First-principles data

According to ωB97M-V//ωB97X-D3(BJ), the gas-phase dissociation BF3(NHMe2)⁺ (in loosely held pieces) → BF2(NHMe2) + F⁺ (remark: not checked against measurements) has a 0 K dissociation energy of 15.72 eV. According to ωB97M-V//ωB97X-D3(BJ), the gas-phase dissociation InH2(NEt2)⁺ → InH(NEt2) + H⁺ (remark: not checked against measurements) has a 0 K dissociation energy of 9.40 eV. At the ωB97M-V//ωB97X-D3(BJ) level, the gas-phase dissociation GaCl2(OSiMe3)⁺ → GaCl2 + OSiMe3⁺ (rearranged) (remark: not checked against measurements) shows a 0 K dissociation energy of 1.05 eV. According to ωB97M-V//ωB97X-D3(BJ), the dissociation of gas-phase NbCl5⁺ into NbCl4⁺ and Cl (remark: not checked against measurements) has a 0 K dissociation energy of 0.46 eV. At the ωB97M-V//ωB97X-D3(BJ) level, the dissociation of gaseous GeH(OH)⁺ into Ge(OH) and H⁺ (remark: not checked against measurements) shows a 0 K dissociation energy of 7.28 eV. At the ωB97M-V//ωB97X-D3(BJ) level, the gas-phase dissociation NHSiMe3⁻ → (CH3)3SiN + H⁻ (parent molecule: trimethylsilylaminyl radical) (remark: not checked against measurements) shows a 0 K dissociation energy of 5.10 eV. At the ωB97M-V//ωB97X-D3(BJ) level, bond cleavage in isolated Cr(CO)6⁻ giving Cr(CO)5⁻ + CO (remark: not checked against measurements) shows a 0 K dissociation energy of 0.05 eV. According to ωB97M-V//ωB97X-D3(BJ), the dissociation of gaseous AlHI2⁺ into AlI2 and H⁺ (remark: not checked against measurements) has a 0 K dissociation energy of 7.51 eV. At the ωB97M-V//ωB97X-D3(BJ) level, the fragmentation of gas-phase BH3(NH3)⁺ to NH3⁺ and neutral BH3 (remark: not checked against measurements) shows a 0 K dissociation energy of 2.12 eV. At the ωB97M-V//ωB97X-D3(BJ) level, the gas-phase dissociation ZrCp(NH2)2⁺ → ZrCp(NH2) + NH2⁺ (remark: not checked against measurements) shows a 0 K dissociation energy of 9.91 eV. According to ωB97M-V//ωB97X-D3(BJ), the fragmentation of gas-phase RhH(CO)⁺ to CO⁺ and neutral RhH (remark: not checked against measurements) has a 0 K dissociation energy of 8.03 eV. According to ωB97M-V//ωB97X-D3(BJ), the gas-phase reaction PdO(OH)⁻ → Pd(OH)⁻ + O (remark: not checked against measurements) has a 0 K dissociation energy of 4.02 eV. At the ωB97M-V//ωB97X-D3(BJ) level, the gas-phase dissociation MoO2(OMe)2⁺ → MoO(OMe)2⁺ + O (remark: not checked against measurements) shows a 0 K dissociation energy of 3.45 eV. According to ωB97M-V//ωB97X-D3(BJ), the breakup of the free negative ion HfI4⁻ into HfI3 and I⁻ fragments (remark: not checked against measurements) has a 0 K dissociation energy of 2.40 eV. According to ωB97M-V//ωB97X-D3(BJ), the dissociation of gaseous BBr3⁺ into BBr2 and Br⁺ (remark: not checked against measurements) has a 0 K dissociation energy of 5.58 eV. At the ωB97M-V//ωB97X-D3(BJ) level, In⁺ formation from In(OH2)⁺ via H2O loss in the gas phase (remark: not checked against measurements) shows a 0 K dissociation energy of 0.86 eV. According to ωB97M-V//ωB97X-D3(BJ), the gas-phase dissociation TaCl4(SMe)⁺ → TaCl4 + SMe⁺ (remark: not checked against measurements) has a 0 K dissociation energy of 3.03 eV. According to ωB97M-V//ωB97X-D3(BJ), the breakup of the free negative ion PbI4⁻ into PbI3 and I⁻ fragments (remark: not checked against measurements) has a 0 K dissociation energy of 2.20 eV. At the ωB97M-V//ωB97X-D3(BJ) level, SnH(CF3)⁺ → SnH⁺ + CF3 (gas phase) (remark: not checked against measurements) shows a 0 K dissociation energy of 0.69 eV. According to ωB97M-V//ωB97X-D3(BJ), the breakup of the free negative ion CoOI⁻ into CoO and I⁻ fragments (remark: not checked against measurements) has a 0 K dissociation energy of 2.72 eV. At the ωB97M-V//ωB97X-D3(BJ) level, the gas-phase dissociation Zn(MeCp)2⁺ → Zn(MeCp) + MeCp⁺ (remark: not checked against measurements; a ground state's spin is unsure) shows a 0 K dissociation energy of 3.39 eV. At the ωB97M-V//ωB97X-D3(BJ) level, the gas-phase dissociation RhCp(CO)2⁺ → RhCp(CO)⁺ + CO (remark: not checked against measurements; far from the other functionals) shows a 0 K dissociation energy of 1.59 eV. At the ωB97M-V//ωB97X-D3(BJ) level, the gas-phase dissociation Rh(dmae)2⁺ → Rh(dmae) + dmae⁺ (rearranged) (dmae: 2-dimethylaminoethoxo) (remark: not checked against measurements; a ground state's spin is unsure; spin-contaminated) shows a 0 K dissociation energy of 3.16 eV. According to ωB97M-V//ωB97X-D3(BJ), the gas-phase dissociation SiCl3(NEtMe)⁻ → SiCl3⁻ + NEtMe (remark: not checked against measurements) has a 0 K dissociation energy of 1.36 eV. According to ωB97M-V//ωB97X-D3(BJ), the gas-phase dissociation SF2Cl⁺ → SFCl⁺ + F (remark: not checked against measurements) has a 0 K dissociation energy of 3.69 eV. According to ωB97M-V//ωB97X-D3(BJ), the gas-phase dissociation Al(CH2Ph)Cl2⁺ → AlCl2⁺ + CH2Ph (remark: not checked against measurements) has a 0 K dissociation energy of 2.59 eV. At the ωB97M-V//ωB97X-D3(BJ) level, the gas-phase dissociation MgCl(NHMe)⁻ → MgCl + NHMe⁻ (remark: not checked against measurements) shows a 0 K dissociation energy of 3.35 eV. At the ωB97M-V//ωB97X-D3(BJ) level, the dissociation of gaseous H2S2⁺ into HSS and H⁺ (parent molecule: disulfane) (remark: not checked against measurements) shows a 0 K dissociation energy of 7.59 eV. According to ωB97M-V//ωB97X-D3(BJ), the dissociation of gaseous SiFClBrI⁺ into SiClBrI and F⁺ (remark: not checked against measurements) has a 0 K dissociation energy of 13.90 eV. At the ωB97M-V//ωB97X-D3(BJ) level, the gas-phase dissociation AlMe2Et⁻ → AlMe2⁻ + C2H5 (remark: not checked against measurements; the ion is at best metastable) shows a 0 K dissociation energy of 2.27 eV. According to ωB97M-V//ωB97X-D3(BJ), the breakup of the free negative ion ZnCl(OSiH3)⁻ into Zn(OSiH3) and Cl⁻ fragments (remark: not checked against measurements) has a 0 K dissociation energy of 1.92 eV. At the ωB97M-V//ωB97X-D3(BJ) level, Mo(C2H4)(CO)2⁺ → Mo(C2H4)(CO)⁺ + CO (gas phase) (remark: not checked against measurements; a ground state's spin is unsure) shows a 0 K dissociation energy of 1.21 eV.